Sb8SeS5Te6 in Pm by PET-OMat-S+D3(BJ) (machine-learned potential) → atomic volume 28.0 A^3/atom
HgIn$_{2}$PbI$_{3}$Cl in P$\bar{1}$, #2, P1 order with 47% unlike pairs by r2SCAN meta-GGA → enthalpy of formation -0.73 eV/atom
hafnium tantalum vanadium oxide HfTa$_{2}$VO$_{8}$ in C222, #21, at 12 GPa by HSE06 hybrid DFT → largest local magnetic moment (spin contribution) 2.439 μ_B
TaNb7N4 in P3m1 by MACE-MPA-0 (machine-learned potential) → enthalpy of formation -0.83 eV/atom
intermetallic V$_{9}$Nb$_{2}$ in C2/m, #12 by PET-OMAD-S (machine-learned potential) → bulk modulus B$_{0}$ 160 GPa
Cu$_{2}$MnSiS$_{3}$Se in Cm, #8, at 7.5 GPa by optPBE-vdW → magnetic moment 0.62 μB/atom
tetragonal Ag₂Al₄CoPt in P4mm by HSE06 hybrid DFT → atomic volume 14.8 A^3/atom
Mo$_{4}$AlGeC$_{2}$ in P$\bar{6}$m2, #187 by HSEsol → mean density of states in a window of roughly ±0.2 eV centred on E$_{F}$ 0.429 states/eV per atom
IrN2 in P21/c, +1% uniaxial strain along [010], other dimensions held by r2SCAN meta-GGA → computed VBM–CBM gap 0.43 eV
alpha-iron, +1% biaxial strain in the (110) plane by DFT (PBEsol) → magnetic moment 2.11 μB/atom [experiment: unstrained Fe (Im-3m): saturation moment per atom = 2.22 μB (ground state)]
alpha-hexalithium uranate by HSE06 hybrid DFT → enthalpy of formation -2.56 eV/atom
In5AlN4Sb2 in P3m1 by DFT-LDA → atomic volume 18.6 A^3/atom
intermetallic RhCu$_{6}$Pt in P$\bar{6}$m2, #187 by PET-OMat-S (machine-learned potential) → enthalpy of formation -0.04 eV/atom
C$_{5}$H$_{4}$N$_{2}$O$_{3}$S$_{2}$ in P$\bar{1}$, #2, at 2 GPa by HSE06+D3 → computed VBM–CBM gap 3.01 eV
magnesium manganese oxide Mg$_{3}$MnO$_{4}$ in Pmmm, #47, -1.6% biaxial strain in the (010) plane by DFT (PBEsol) → longest Mn bond length in the first coordination shell 2.157 angstrom, strain perpendicular to the (010) plane 1.318 %
W5Se6Te4 in P-3m1, on the lattice of Pt5Se6Te4 by r2SCAN+rVV10 → stiffness matrix element C33 128.4 GPa, stiffness matrix element C44 63.10 GPa, ν$_{H}$ 0.308
iron scandium oxide Fe$_{2}$ScO in I4$_{1}$/amd, #141, on the lattice of Fe2InO by BEEF-vdW → mean density of states in a window of roughly ±0.2 eV centred on E$_{F}$ 1.050 states/eV per atom, largest local magnetic moment (spin contribution) 2.154 μ_B
indium aluminum antimonide In$_{7}$AlSb$_{8}$ in Amm2, #38, -3% uniaxial strain along [010], other dimensions held by r2SCAN meta-GGA → total energy per atom referenced to zero strain 8.309 meV/atom, uniaxial normal stress (compression negative) -2.644 GPa
intermetallic FeGa$_{5}$ in I4/mcm, #140 by DFT (PBEsol) → enthalpy of formation -0.12 eV/atom
cesium strontium bismuth bromide CsSrBiBr$_{6}$ in P$\bar{3}$1c, #163 by PET-MAD-S 1.6 (machine-learned potential) → isotropic shear modulus μ (Hill approximation) 2.97 GPa, polycrystalline Young's modulus (Hill) 8.08 GPa, stiffness matrix element C11 19.92 GPa, stiffness matrix element C12 13.82 GPa, stiffness matrix element C13 8.88 GPa, stiffness matrix element C33 7.33 GPa
rubidium manganese oxide Rb$_{3}$MnO$_{4}$ in I$\bar{4}$2m, #121, at 1 GPa by HSE06 hybrid DFT → length of lattice vector a 6.742 angstrom, unit cell dimension c 7.224 angstrom, mass density 3.796 g cm⁻³, average distance from each atom to its closest neighbor 2.108 angstrom, shortest Rb–neighbor distance in the first coordination shell 2.718 angstrom, longest Rb bond length in the first coordination shell 2.987 angstrom
intermetallic V$_{2}$Ir$_{3}$Ag in P4/mmm, #123 by PET-OMAD-S (machine-learned potential) → bulk modulus B$_{0}$ 235 GPa
intermetallic Ag$_{5}$Cu$_{3}$ in Amm2, #38 by EAM (force field) → atomic volume 15.5 A^3/atom
intermetallic Hf$_{5}$Fe in C2/m, #12 by DFT (PBEsol) → computed VBM–CBM gap 0.00 eV